Simulation summary

formula, case, method, remark, electron affinity [eV]
Ge2SeTe, "free-standing 2D crystal, uniaxial Δa/a0 = +1.5%, with a the shortest lattice vector", LDA, doubtful, 3.91
In2SeS, free-standing 2D crystal, r²SCAN, doubtful, 4.27